Computed values

| compound | system | theory | remark | result |
|---|---|---|---|---|
| hydroxylated monoclinic HfO2(-111) surface (2.3 terminal OH/nm², 2.3 bridging OH/nm²) | C atom (in C2H6HfO2; bonded to 3 H and O; C-O 1.40 Å) of the adsorbed product of the step O-H* + O-Hf(OMe)3* → (O)2Hf(OMe)2* + MeOH (earlier: Hf(OMe)4 monomer binds at O-H and loses OMe as MeOH), surface coverage 0.76 nm⁻² | r2SCAN on r2SCAN+rVV10 geometries | the product may have lower forms | ground-state q_Bader(C) 0.57 e; QTAIM charge of C in the presence of the core hole, including the hole's charge -0.52 e; adsorbate Bader electron gain in the core-hole state (overstates charge transfer) 0.18 |
| amorphous SiO2 after drying, with 1.4 free OH/nm² and exposed, strained Si centers | C atom (in C7H5CoO2; bonded to O and Co) of reacted CoCp(CO)2 (inserted into a surface Si-O bond), surface coverage 0.69 nm⁻² | r2SCAN on r2SCAN+rVV10 geometries | one small patch, and a learned potential made the glass; the surface is metastable, as it has a lower form; other products may be lower; less sure, as electrons probably drifted into a level that the hole pulls down | QTAIM charge of C in the presence of the core hole, including the hole's charge 0.39 e; adsorbate Bader electron gain in the core-hole state (overstates charge transfer) 0.31 |
| Mo(110), with half a layer of O in threefold hollows (2×1) | C atom (bonded to 3 H and C) of intact adsorbed BuNH2, coverage 0.89 per nm² | r2SCAN on r2SCAN+rVV10 geometries | the hole is probably overscreened in this small cell | QTAIM charge of C in the presence of the core hole, including the hole's charge -1.12 e; adsorbate Bader electron gain in the core-hole state (overstates charge transfer) 0.24 |
| Ru(0001)-p(2×2)-O (θ = 1/4, hcp sites) | C atom (in CH3; bonded to 3 H, and to Ru of the surface) of reacted HfCp2Me2 (split into C11H13Hf (on O) and CH3 (on Ru)), surface coverage 0.99 nm⁻² | r2SCAN on r2SCAN+rVV10 geometries | other products may be lower | ground-state q_Bader(C) -0.21 e; QTAIM charge of C in the presence of the core hole, including the hole's charge -1.14 e; adsorbate Bader electron gain in the core-hole state (overstates charge transfer) 0.66 |
| bare (100)-oriented silicon surface with asymmetric dimers in a primitive (2×2) pattern | C atom (in C3H8N; bonded to 2 H, N and C) of the adsorbed product of the step Hf(NEtMe)4 → Hf(NEtMe)3* + NEtMe*, surface coverage 0.85 nm⁻² | r2SCAN on r2SCAN+rVV10 geometries | the product may have lower forms | ground-state q_Bader(C) 0.38 e; QTAIM charge of C in the presence of the core hole, including the hole's charge -0.75 e; adsorbate Bader electron gain in the core-hole state (overstates charge transfer) 0.14 |
| bare (110) face of RuAl | C atom (bonded to 3 H and C; one of 2 alike) of intact adsorbed tricarbonyl(2,3-dimethylbutadiene)ruthenium, surface coverage 1.00 nm⁻² | r2SCAN on r2SCAN+rVV10 geometries | at best metastable, as a reacted form is lower; the hole is probably overscreened in this small cell; a charge-transfer final state, so the main line may lie higher | QTAIM charge of C in the presence of the core hole, including the hole's charge -1.12 e; adsorbate Bader electron gain in the core-hole state (overstates charge transfer) 0.77 |
| (111) face of TiN with NH filling all positions of the missing next nitrogen layer | C atom (in C3H9Si; bonded to 3 H and Si; one of 3 alike) of the adsorbed product of the step N-H* + SiMe3(NMe2) → N-SiMe3* + HNMe2, surface coverage 1.08 nm⁻² | r2SCAN on r2SCAN+rVV10 geometries | an idealized termination; the product may have lower forms | ground-state q_Bader(C) -0.67 e |